Computed values

Compound  Symmetry  Case  Method  Remark  Total energy with respect to the P4/mmm configuration with 67% unlike-atom pairs [meV per atom]
Sc₂IrCo  P4/mmm  P4/mmm chemical order, 33% hetero-pairs  optPBE-vdW  doubtful: it includes the strain energy of another functional's geometry  5.165
Fe₂AlGe  Pmmm  P4/mmm chemical order, 33% hetero-pairs  vdW-DF2  doubtful: it includes the strain energy of another functional's geometry  9.243
Co₂AlSn  Cmcm  -  PET-OMat-S (machine-learned potential)  -  -17.17